1. orthorhombic YBiS₃ [Pnma]: DFT (r2SCAN) calculated smallest valence-to-conduction band separation at the same k-point 1.74 eV
2. hexagonal ZrOsSi(11-21) surface [P-62m]: DFT (r2SCAN) E_surf 2.13 J m-2
3. monoclinic Mo₂CoAs₃ [C2/m]: r2SCAN+rVV10 ΔHf -0.16 eV per atom
4. triclinic Ag₂CuAsO₄ [P1]: DFT (r2SCAN) volume 13.5 Å3/atom
5. monoclinic MgBe₂H₆(1 1 -1) surface [C2/c]: DFT (r2SCAN) E_surf 0.27 J m-2
6. trigonal manganese disulfide [P-3m1]: r2SCAN+rVV10, by a search for non-collinear orders net magnetic moment (non-collinear calculation) 0.00 μB per formula unit
7. tetragonal rubidium hexafluorogermanate [P4₂/mnm]: DFT (r2SCAN) net magnetization 0.00 μB/atom
8. CrTe [P4/nmm]: r2SCAN+rVV10 (remark: the magnetic order is undecided) net magnetization 2.00 μB/atom; vs experiment: CrTe (P63/mmc): saturation moment per atom = 1.25 μB
9. Ge5Te3 [R3m]: r2SCAN+rVV10 volumetric mass density 6.02 g/cm³, formation energy ΔEcp relative to the most competing phases 94 meV per atom, atomisation energy per atom 3.44 eV per atom, DOS(EF) 0.07 per eV per atom
10. monoclinic YScMnNiIr [P2₁/c], no spin: DFT (r2SCAN) volume 17.4 Å3/atom
11. trigonal Hg₁₅Ni₁₃O₂₈ [P-3]: DFT (r2SCAN) K0 126 GPa
12. tetragonal TaNbPd [P4/nmm]: DFT (r2SCAN) shear elastic modulus 62 GPa, modulus of elasticity in tension 169 GPa
13. Au2SbI [C2/m]: r2SCAN+rVV10 volume 29.6 Å3/atom
14. tetragonal BaSn₂As₂ [P4₂mc]: r2SCAN+rVV10 volumetric mass density 5.54 g/cm³, formation energy ΔEcp relative to the most competing phases 44 meV per atom, atomisation energy per atom 3.67 eV per atom
15. orthorhombic ordered RbSe₀.₂₅S₀.₇₅ [Cmmm], start: HSE06: derived from G0W0 from HSE06 G0W0 correction to the HSE06 band gap 1.64 eV
16. NaCrP2S6 [Fdd2], (100) surface: DFT (r2SCAN) ionisation energy 6.43 eV